First-principles data

monoclinic Rb₃Ag (P2₁/m, #11); DFT (PBEsol); ω_log: 3.2 meV; electron–phonon coupling constant times mean square phonon energy: 4 meV²
tetragonal Sc₄GeS₃ (P4/mmm, #123), spin-orbit: if heavy; DFT (r2SCAN); ω_log: 19.1 meV; clean-limit London penetration depth (r2SCAN, with any spin-orbit correction): 56 nm; intrinsic coherence length ξ0 (r²SCAN, SOC-corrected where applicable): 253 nm; relative spread of the superconducting gap over the Fermi surface (r2SCAN, with any SOC correction): 161 %; λ⟨ω²⟩ (r2SCAN, with any SOC correction): 263 meV²
cubic Sc₄Tc₃Ni (Im3̄m, #229); DFT (PBEsol); ω_log: 12.3 meV; clean-limit London penetration depth: 45 nm; superconducting coherence length in the clean limit: 29 nm; superconducting gap anisotropy on the Fermi surface: 48 %; electron–phonon coupling constant times mean square phonon energy: 236 meV²
tetragonal Zr₃Al₂ (P4₂/mnm, #136); DFT (PBEsol); ω_log: 9.7 meV; clean-limit London penetration depth: 109 nm; superconducting coherence length in the clean limit: 19 nm; superconducting gap anisotropy on the Fermi surface: 78 %; electron–phonon coupling constant times mean square phonon energy: 187 meV²
tetragonal Ti₅ON₄ (I4/m, #87); DFT (PBEsol); ω_log: 32.6 meV; clean-limit London penetration depth: 43 nm; superconducting coherence length in the clean limit: 65 nm; superconducting gap anisotropy on the Fermi surface: 64 %; electron–phonon coupling constant times mean square phonon energy: 1001 meV²
Ru3AlB2 (Pmm2), spin-orbit: if heavy; DFT (r2SCAN); ω_log: 27.3 meV; λ⟨ω²⟩ (r2SCAN, with any SOC correction): 292 meV²
orthorhombic Ti₂Nb₃B₂ (Pmmn, #59); DFT (PBEsol); ω_log: 17.8 meV; clean-limit London penetration depth: 54 nm; superconducting coherence length in the clean limit: 43 nm; superconducting gap anisotropy on the Fermi surface: 63 %; electron–phonon coupling constant times mean square phonon energy: 425 meV²
NaSc3S4 (R-3m); DFT (r2SCAN); ω_log: 18.4 meV; clean-limit London penetration depth (r2SCAN): 77 nm; intrinsic coherence length ξ0 from r²SCAN: 114 nm; relative spread of the superconducting gap Δk across the Fermi surface in r2SCAN: 73 %; λ⟨ω²⟩ (r2SCAN): 280 meV²
tetragonal TiNb₄O₅ (P4/mmm, #123); DFT (PBEsol); ω_log: 27.5 meV; clean-limit London penetration depth: 61 nm; superconducting coherence length in the clean limit: 876 nm; electron–phonon coupling constant times mean square phonon energy: 434 meV²
tetragonal Nb₂Ge (I4/mcm, #140); DFT (PBEsol); ω_log: 17.2 meV; clean-limit London penetration depth: 75 nm; superconducting coherence length in the clean limit: 70 nm; superconducting gap anisotropy on the Fermi surface: 75 %; electron–phonon coupling constant times mean square phonon energy: 239 meV²
orthorhombic LiC₅ (Cmmm, #65), spin-orbit: if heavy; DFT (r2SCAN); ω_log: 76.3 meV; clean-limit London penetration depth (r2SCAN, with any spin-orbit correction): 41 nm; intrinsic coherence length ξ0 (r²SCAN, SOC-corrected where applicable): 517 nm; relative spread of the superconducting gap over the Fermi surface (r2SCAN, with any SOC correction): 32 %; λ⟨ω²⟩ (r2SCAN, with any SOC correction): 6785 meV²
tetragonal MoTc₄Si₃ (I4/mcm, #140); DFT (PBEsol); ω_log: 14.9 meV; clean-limit London penetration depth: 95 nm; superconducting coherence length in the clean limit: 11 nm; superconducting gap anisotropy on the Fermi surface: 30 %; electron–phonon coupling constant times mean square phonon energy: 409 meV²
Ti3C2Se (P63/mmc); DFT (r2SCAN); ω_log: 37.4 meV; λ⟨ω²⟩ (r2SCAN): 278 meV²
tetragonal Li₅RhN₄ (P4/m, #83); DFT (PBEsol); ω_log: 19.1 meV; clean-limit London penetration depth: 63 nm; superconducting coherence length in the clean limit: 111 nm; superconducting gap anisotropy on the Fermi surface: 105 %; electron–phonon coupling constant times mean square phonon energy: 826 meV²
monoclinic scandium monocarbide (ScC) (C2/c, #15); DFT (PBEsol); ω_log: 31.1 meV; clean-limit London penetration depth: 116 nm; superconducting coherence length in the clean limit: 56 nm; superconducting gap anisotropy on the Fermi surface: 22 %; electron–phonon coupling constant times mean square phonon energy: 945 meV²
Ti2Pt15Sn3 (R-3m); DFT (PBEsol); ω_log: 9.2 meV; electron–phonon coupling constant times mean square phonon energy: 26 meV²